{"compound": "(11-20)-oriented Hg3Zn2Se2Te3 surface", "space_group": "R3m, No. 160", "system": "8.9-Å-thick slab", "method": "r²SCAN+D3(BJ)-ATM", "remark": "doubtful: it includes the strain energy of another functional's geometry", "surface energy [J/m2]": 0.23}
{"compound": "WMoS3Se", "space_group": "Pm, No. 6", "system": "sheet, 2 ML", "method": "PBE+D3(BJ)", "remark": "doubtful", "ionization energy [eV]": 5.52}
{"compound": "MgS", "system": "(001) film, thickness ~10 Å, Sn replacing the outermost Mg atoms", "method": "HSE06@PBE", "computed lowest direct bandgap [eV]": 1.314}
{"compound": "VS2", "space_group": "P-3m1", "method": "PBE+D3(BJ)", "a [angstrom]": 3.140, "c-axis length [angstrom]": 5.607, "D_calc [g/cm^3]": 3.991, "mean NN distance [angstrom]": 2.332, "mean interlayer spacing ⟨d⟩ [angstrom]": 5.607, "experimental value": "a = 3.29, c = 5.66 Å (octahedral, metal-rich sample)"}
{"compound": "PdCuSi3Ge", "space_group": "R3m, No. 160", "method": "PET-OMat-S (machine-learned potential)", "heat of formation [eV atom⁻¹]": 0.00}
{"compound": "Si6C5Ge", "space_group": "P1, No. 1", "system": "Bi_Ge, 1 out of 4", "method": "MACE-MPA-0 (machine-learned potential)", "substitution energy [eV]": 2.88}
{"compound": "HfZrSn2O8", "space_group": "Pmm2, No. 25", "method": "r2SCAN meta-GGA", "D_calc [g/cm^3]": 4.295, "mean NN distance [angstrom]": 1.976, "a [angstrom]": 4.005, "b [angstrom]": 6.476, "c-axis length [angstrom]": 9.466, "Hf–neighbour distance averaged over the 5 closest atoms [angstrom]": 2.022}
{"compound": "Sc2TaNbO8", "space_group": "I-4, No. 82", "method": "MACE-MPA-0 (machine-learned potential)", "heat of formation [eV atom⁻¹]": -3.21}